Simulation summary

| crystal | space group | system | theory | result |
|---|---|---|---|---|
| L12 uranium trialuminide | - | neutral native U interstitial, 32 atoms per supercell | r2SCAN | electronic DOS in a window of about ±0.4 eV centered on the Fermi energy 0.710 states/eV per atom; electron spin polarization in an energy window around E_F 1.94 %; net spin magnetization integrated over the cell 1.473 Bohr magnetons; largest local spin magnetic moment μ_spin 2.458 Bohr magnetons |
| Ti2NbTa2C5 | R-3m | W-for-Ti substitution, 1 of 8 replaced | HSE06 | electronic DOS in a window of about ±0.4 eV centered on the Fermi energy 0.254 states/eV per atom |
| Sc2CuGa2 | C2/m | - | HSEsol | electronic DOS in a window of about ±0.4 eV centered on the Fermi energy 0.430 states/eV per atom |
| TaZn3 | P4/mmm | Ga substituting for Zn (next to 4 Ta and 8 Zn), 1 in 24 | HISS | electronic DOS in a window of about ±0.4 eV centered on the Fermi energy 0.203 states/eV per atom |
| TiTe2 | R-3m | neutral Te vacancy, 36-atom cell | optPBE-vdW | electronic DOS in a window of about ±0.4 eV centered on the Fermi energy 0.565 states/eV per atom |
| Ba2RhPdGa | P4/nmm | neutral antisite Pd on the Ga sublattice, 30 atoms per supercell | r2SCAN+SOC | electronic DOS in a window of about ±0.4 eV centered on the Fermi energy 0.478 states/eV per atom |
| TaRhNi2 | Amm2 | neutral interstitial C atom, 32 atoms per supercell | HSE06 | electronic DOS in a window of about ±0.4 eV centered on the Fermi energy 0.280 states/eV per atom |
| CaLa3Se4 | Pm-3m | neutral Se monovacancy (next to 6 La), 32 atoms per supercell | PBEsol | electronic DOS in a window of about ±0.4 eV centered on the Fermi energy 0.547 states/eV per atom |
| CaAg5In | I-4m2 | neutral In monovacancy, 28 atoms per supercell | PBEsol | electronic DOS in a window of about ±0.4 eV centered on the Fermi energy 0.353 states/eV per atom |
| L12 titanium trialuminide | - | Ru-for-Ti substitution, dopant: Ru, 11.1% | r2SCAN+SOC | electronic DOS in a window of about ±0.4 eV centered on the Fermi energy 0.502 states/eV per atom |
| Y8CP3S4 | R-3m | - | r2SCAN | electronic DOS in a window of about ±0.4 eV centered on the Fermi energy 0.263 states/eV per atom |
| ZrTiNi2Ge4 | P4mm | As substituting for Ge (site 1 of 3), 1 in 16 | LDA | electronic DOS in a window of about ±0.4 eV centered on the Fermi energy 0.685 states/eV per atom |
| Sr4Pd5Zn3 | P-6m2 | - | OFR2 | electronic DOS in a window of about ±0.4 eV centered on the Fermi energy 0.385 states/eV per atom |
| Ag5CuSn2 | Fmm2 | Au-for-Ag substitution (site 2 of 5), 1 of 20 replaced | SG4 | electronic DOS in a window of about ±0.4 eV centered on the Fermi energy 0.277 states/eV per atom |
| Ni2As | Fm-3m | Ga substituting for As, 6.25% Ga | r2SCAN | electronic DOS in a window of about ±0.4 eV centered on the Fermi energy 0.786 states/eV per atom |
| MgCu4Zn3 | P4/mmm | neutral Zn vacancy (site 3 of 3), 32-atom cell | r2SCAN | electronic DOS in a window of about ±0.4 eV centered on the Fermi energy 0.257 states/eV per atom |
| K2ZrTaO6 | Fm-3m | - | PBEsol | electronic DOS in a window of about ±0.4 eV centered on the Fermi energy 0.482 states/eV per atom |
| Sr2LiPd4Sb3 | P-4m2 | - | PBEsol | electronic DOS in a window of about ±0.4 eV centered on the Fermi energy 0.438 states/eV per atom |
| B1 indium mononitride | - | F-for-N substitution, 1 of 16 replaced | PBEsol | electronic DOS in a window of about ±0.4 eV centered on the Fermi energy 0.091 states/eV per atom |
| Ca2HfPt7P3 | I-4m2 | - | r2SCAN+D3(BJ)-ATM+SOC | electronic DOS in a window of about ±0.4 eV centered on the Fermi energy 0.324 states/eV per atom |
| Rh2Al3 | P-3m1 | neutral Al vacancy (6-fold site), 30-atom cell | PBEsol | electronic DOS in a window of about ±0.4 eV centered on the Fermi energy 0.505 states/eV per atom |
| Y5Sb3 | P6_3/mcm | neutral Y monovacancy (8-fold site), 32 atoms per supercell | PBEsol | electronic DOS in a window of about ±0.4 eV centered on the Fermi energy 0.752 states/eV per atom |
| TiMnRuSi | F-43m | - | r2SCAN-L | electronic DOS in a window of about ±0.4 eV centered on the Fermi energy 0.740 states/eV per atom; electron spin polarization in an energy window around E_F -75.70 %; largest local spin magnetic moment μ_spin 1.028 Bohr magnetons |
| HfTi2Si3 | C2 | - | LAK | electronic DOS in a window of about ±0.4 eV centered on the Fermi energy 0.384 states/eV per atom |